Computed values

According to r²SCAN, the (100) face of NaCl-type indium monotelluride has a workfunction of 4.46 eV. According to r²SCAN, the (201) face of HoCoSi (#62) has a workfunction of 3.68 eV. According to r2SCAN+rVV10, the (20-1) surface of Ba3Sb (C2/m) has a workfunction of 2.46 eV. In experiments on ThS (Fm-3m), the work function is 3.4 eV (Richardson value, A = 100 A/cm2K2, thermionic emission). According to r²SCAN, the (10-10) face of thorium monosulfide (#194) has a workfunction of 3.13 eV. According to r²SCAN, the (10-11) face of Zr8Re (#148) has a workfunction of 3.40 eV. According to r²SCAN, the (110) surface of TaW3 (Immm) has a workfunction of 4.40 eV. According to r2SCAN+rVV10, the (310) surface of Sc2GaAl (Fm-3m) has a workfunction of 3.69 eV. According to r²SCAN, the (211) surface of NiCuAl4 (P4/mmm) (no spin) has a workfunction of 3.99 eV. At the r2SCAN+rVV10 level, the (10-11) face of Pd2Hg (#164) shows a workfunction of 4.56 eV. At the r²SCAN level, the (221) face of cubic YSn3 shows a workfunction of 3.85 eV. At the r²SCAN level, the (10-1) face of TaPdPt2 (#11) shows a workfunction of 4.84 eV. At the r²SCAN level, the (10-10) face of Ca2Mg2Cu6Zn9 (#166) shows a workfunction of 3.88 eV. At the r²SCAN level, the (043) face of NaTa3N5 (#63) shows a workfunction of 3.15 eV. According to GGA-PBEsol, the (001) surface of YCo2B2 (I4/mmm) (no spin) has a workfunction of 2.06 eV. According to r²SCAN, the (221) face of NbWTc2 (#225) has a workfunction of 4.07 eV. According to r²SCAN, the (110) face of MgAuGa (#62) has a workfunction of 4.09 eV.